Calculated properties

Calculations on WTi₂Se₆ [C2/m] with rVV10 yield a cell volume per atom of 22 Å³ per atom.
With PBE, we obtain for WMo [Cmmm] an electronic DOS in a window of about ±0.2 eV centered on the Fermi energy of 0.539 states/eV per atom and a Fermi velocity averaged over the Fermi surface of 7.543 10⁵ m/s.
With PBE+D3(BJ), we obtain for HfPtSe₄ [P2/m] (-2.4% biaxial strain in the (100) plane) a lattice parameter a of 6.022 Å, a b lattice parameter of 3.651 Å, a unit cell dimension c of 5.952 Å, a density of 8.756 g/cm³, an average nearest-neighbour interatomic distance of 2.569 Å and a shortest Se–X distance (X in the first shell) of 2.537 Å.
With PBE, we obtain for cubic NiAs₂ a bulk modulus of 116 GPa.